DFT results

Pd-Ni compound Pd5Ni4 [Immm], uniaxial strain ε = +2% along [100] by DFT-r2SCAN => lattice constant a 2.772 Å, lattice constant b 8.088 Å, lattice constant c 10.73 Å, density 10.59 g/cm³, mean distance to the nearest neighbour 2.568 Å, shortest distance from Pd to its first shell of neighbours 2.547 Å
Co-Pt-Ni compound CoPtNi4 [Pm] by PET-OMat-S (machine-learned potential) => lowest optical phonon at the zone centre (negative if imaginary) 95.33 cm⁻¹
WIr2Co [I4/mmm] by MACE-MPA-0 (machine-learned potential) => lowest optical phonon at the zone centre (negative if imaginary) 110.5 cm⁻¹
Cs2CrOBr5 [I4mm] by CHGNet 0.3.0 (machine-learned potential) => lowest optical phonon at the zone centre (negative if imaginary) 15.66 cm⁻¹
rock salt sodium fluoride, +1.6% biaxial strain parallel to (001), zero out-of-plane strain by SevenNet-l3i5 (machine-learned potential) => energy relative to the unstrained cell 2.057 meV/atom, mean in-plane stress, positive in tension 1.515 GPa
Ti-Pt compound Ti2Pt3 [Cmcm] by DFT-PBEsol => density of states within about 0.2 eV of the Fermi level 0.646 states/eV per atom
Mg3Hg2S4Se [I-4m2] by PET-OMat-S (machine-learned potential) (remark: without LO-TO splitting) => top optical phonon 364 cm-1
Co-Cu compound Co8Cu [I4/mmm] by DFT-PBEsol => density of states within about 0.2 eV of the Fermi level 1.031 states/eV per atom, spin polarisation near the Fermi level -68.98 %, shear modulus (Hill average) 106.5 GPa, Young's modulus (Hill average) 277.1 GPa, elastic constant C11 412.8 GPa, elastic constant C12 95.54 GPa